Simulation summary

1. heavily Sc-doped GaN (P6₃mc) at a doping level of 6.1×10²⁰ cm⁻³ (1.39% of Ga replaced), periodic array of neutral dopants, at the undoped r2SCAN lattice, site symmetry 3m: DFT-r2SCAN (remark: not checked against measurements) mean nearest-neighbour distance of scandium 2.060 Å, shortest bond length around Sc 2.056 Å, d_max(Sc–NN) 2.072 Å, magnitude of the Sc off-centring from the lattice site 0.04 Å, mean NN distance dNN of the replaced atom (undoped host) 1.948 Å
2. InAs (F-43m) with Sc on 3.12% of the In sites (5.6×10²⁰ cm⁻³), periodic array of neutral dopants, at the undoped r2SCAN+rVV10 lattice, site symmetry -43m: DFT-r2SCAN (remark: not checked against measurements) mean nearest-neighbour distance of scandium 2.623 Å, magnitude of the Sc off-centring from the lattice site 0.00 Å, mean NN distance dNN of the replaced atom (undoped host) 2.634 Å